a-InGaZnO4 at a low density of 5.24 g/cm³, O atom (neighbours Zn at 1.95 Å (which has 4 O), In at 2.08 Å (5 O), In at 2.13 Å (5 O)), defect-free, quenched sample 8, 1 eV broadening, energy scale calibrated to ZnO's measured peak; r2SCAN with a full core hole (remark: not checked against measurements; a learned potential made the glass); peak cross-section of the O K-edge absorption (1st of 3 peaks): 1.10 Mb; peak cross-section of the O K-edge absorption (2nd of 3 peaks): 0.73 Mb; peak cross-section of the O K-edge absorption (3rd of 3 peaks): 0.40 Mb
non-crystalline Ga-Zn oxide of metal composition Ga:Zn = 1:5, O atom (bonded to 1 Ga and 3 Zn; 2.98 Å from the defect) at interstitial H (charge +1; as a hydroxyl; nearest metals Zn at 2.3 Å, Zn at 2.3 Å, Zn at 2.5 Å, Zn at 2.6 Å and Zn at 2.6 Å); r²SCAN (remark: such values missed their lab check; a learned potential made the glass); quadrupole coupling C_Q of ¹⁷O: 2.83 MHz; field-gradient asymmetry η: 0.59
Co 4-atom cluster supported on TiN(111) with a complete NH layer occupying the next layer of N sites, lowest form found, unreacted with the surface; RPBE (remark: the same calculation in r2SCAN+rVV10 missed its lab check; the intact adatom is only metastable; rests on an intact structure that is metastable against reacting with the surface; an idealized termination); binding energy per atom against isolated adatoms (positive if bound): 0.44 eV; energy to detach one atom as an isolated adatom: -0.27 eV
vacuum-separated HfO2 (001) slab containing 6 cation planes and constructed from the antipolar orthorhombic structure (space group Pbca), indexed on a 10.0 × 5.2 × 5.0 Å cell, bare, doped with 2 Al for Hf and 1 O vacancy per 52 Å² cell, dopants in the second cation layer; r2SCAN+rVV10 (remark: not checked against measurements; includes a move of the O vacancy to the surface; the k-mesh can miss a band edge); ionisation energy (face near the dopants): 7.60 eV; ionisation energy (far face): 6.52 eV; electron affinity (face near the dopants): 4.13 eV; electron affinity (far face): 3.05 eV; calculated band gap (counting any surface states): 3.47 eV
thermal CoSi2 ALD on Si-terminated CoSi2(111) with the β-diketonate precursor Co(acac)3 pulsed before the co-reactant SiH2I2, doses: 10 Pa for 2 s then 100 Pa for 10 s, with 5 s purges, acac: acetylacetonate; a mean-field microkinetic model on r2SCAN+rVV10//rev-vdW-DF2 (worse than guessing on published processes) (remark: this model missed its lab check; growth from the precursor alone may be false; the model has no sink for the precursor's carbon, so any that stays limits growth; no growth of CoSi2, with solid C favoured; that may be false, as this functional puts deposition too far uphill); net Si growth per cycle (400 °C): 0.0058 atoms/nm²
vanadium(III) nitride (Fm-3m), in tension along [110], other stresses relaxed; r²SCAN (remark: in r2SCAN the structure is unstable, or nearly so, even before it's strained); distance between the V-N neighbours that the load stretches most (at 0% tensile strain): 2.050 Å; distance between the V-N neighbours that the load stretches most (at 1% tensile strain): 2.056 Å; distance between the V-N neighbours that the load stretches most (at 2.5% tensile strain): 2.065 Å; distance between the V-N neighbours that the load stretches most (at 5% tensile strain): 2.080 Å; distance between the V-N neighbours that the load stretches most (at 7.5% tensile strain): 2.094 Å; distance between the V-N neighbours that the load stretches most (at 10% tensile strain): 2.109 Å
W_2 on bare La2O3(0001) (hexagonal phase), lowest form found, unreacted with the surface; PBEsol (remark: the same calculation in r2SCAN+rVV10 missed its lab check); binding energy per atom against isolated adatoms (positive if bound): 1.50 eV; energy to detach one atom as an isolated adatom: 3.00 eV; energy per atom relative to the bulk metal: 4.45 eV; binding energy per atom against free atoms (positive if bound): 4.69 eV
hafnium zirconate (Pc), interstitial H atom paired with Mg at the Hf position, net spin 0 μB at charge +1 and 1 μB at charge 0; DD-r2SCAN (remark: one charge is never the lowest (negative U); one vibration describes it poorly; the host also self-traps holes; such barriers missed their lab check, and real ones can be far lower); classical capture barrier from the configuration-coordinate curves (hole capture at charge 0): 0.47 eV